Crystal & System & Method & Remark & ΔE$_B$(Ga 2p) with respect to the pristine-film Ga average [eV] \\
\hline
amorphous InGaZnO4 of low density (5.24 g/cm³) & Ga atom (neighbours O at 1.81, 1.82 and 1.82 Å; H at 1.72 Å; nearest metal Ga at 3.22 Å; 1.72 Å from the defect) at an O vacancy holding two H (charge +2; as one H on metal and a hydroxyl; the missing O was bonded to 2 Ga and 2 Zn; nearest metals Ga at 1.8 Å, Ga at 1.9 Å, Zn at 2.6 Å, Zn at 3.4 Å and Zn at 3.6 Å) & HSE06 ΔSCF on r2SCAN geometries & not checked against measurements; a learned potential made the glass; includes a lasting rearrangement of the glass; without the cell's charged background, about 0.2 eV higher per unit of positive charge & 0.27 \\